1. Ba3HfO9Zr2 [P-3m1]: evGW0@r2SCAN theoretical smallest direct gap 5.322 eV
2. In3Ga2Al2P7 [R3m]: HSE06 hybrid DFT theoretical smallest direct gap 1.785 eV